Simulation summary

Task: estimate the DFT-PBEsol result for a (1 0 0) slab of TiVO4 in #31 (7.4 Å film).
Answer: surface energy γ 0.42 J m⁻²

Task: estimate the DFT-PBEsol result for a (11-20) slab of Y2Sc2Si3 in #187 (7.1 Å film).
Answer: surface energy γ 1.16 J m⁻²

Q: What does DFT-PBEsol give for a (1 1 0) slab of Co2PtCu in #47 (6.3 Å film)?
A: The surface energy γ is 2.00 J m⁻².

Task: estimate the DFT-PBEsol result for a (10-10) slab of titanium(II) selenide in #194 (8.7 Å film).
Answer: surface energy γ 1.09 J m⁻²

Task: estimate the PET-OMAD-S (machine-learned potential) result for the (11-20) surface of CsSbF6 in R-3 (4.1 Å film).
Answer: surface energy γ 0.07 J m⁻²

Task: estimate the PET-OMAD-S (machine-learned potential) result for a (11-20) slab of ordered Hf0.5Zr0.5N in #187 (9.5 Å film).
Answer: surface energy γ 2.52 J m⁻²

Q: What does DFT-PBEsol give for a (0 0 1) slab of fcc titanium (6.2 Å film)?
A: The surface energy γ is 1.81 J m⁻².
Measurements on Ti (phase not stated) find a mean surface energy of 1.7 J/m² (high temperature, printed temperature unit doubtful).

Q: What does PET-MAD-S 1.6 (machine-learned potential) give for a (11-20) slab of ordered InP0.6As0.2Sb0.2 in #160 (6.5 Å film)?
A: The surface energy γ is 0.64 J m⁻².

Task: estimate the PBE+D3 result for the (11-20) surface of Al2O3 in R3m (9.0 Å film) (remark: doubtful: it includes the strain energy of another functional's geometry).
Answer: surface energy γ 1.72 J m⁻²
When Al2O3 (phase not stated) is measured, the mean surface energy is 0.905 J/m² (face).

Task: estimate the DFT-PBEsol result for a (10-10) slab of Pb3SeTe2 in #164 (7.8 Å film).
Answer: surface energy γ 0.43 J m⁻²

Q: What does DFT-PBEsol give for a (11-20) slab of silicon dicarbide in #164 (7.3 Å film)?
A: The surface energy γ is 1.94 J m⁻².

Q: What does DFT-PBEsol give for a (0 0 1) slab of TaNb2C3 in #139 (6.7 Å film) (remark: doubtful: it includes the strain energy of another functional's geometry)?
A: The surface energy γ is 1.80 J m⁻².

Q: What does RPBE give for a (1 0 0) slab of ordered Ba0.5Sr0.5F2 in #129 (8.4 Å film) (remark: doubtful: it includes the strain energy of another functional's geometry)?
A: The surface energy γ is 0.34 J m⁻².

Q: What does MACE-MPA-0 (machine-learned potential) give for a (11-20) slab of thallium bismuth diselenide in #166 (6.5 Å film)?
A: The surface energy γ is 0.40 J m⁻².

Q: What does DFT-PBEsol give for a (11-20) slab of HfMoN2 in #187 (7.3 Å film)?
A: The surface energy γ is 2.44 J m⁻².

Q: What does SCAN give for a (11-20) slab of Mg2AsI in #156 (8.2 Å film) (remark: doubtful: it includes the strain energy of another functional's geometry)?
A: The surface energy γ is 0.52 J m⁻².